First-principles data

Calculations on As$_2$SSe$_2$ (R$\bar{3}$m) with PET-OMAD-S+D3(BJ) (machine-learned potential) yield an energy of formation of -0.17 eV/atom.

Calculations on SrSiF (R$\bar{3}$m) with RPA@r²SCAN yield an energy of formation of -2.24 eV/atom.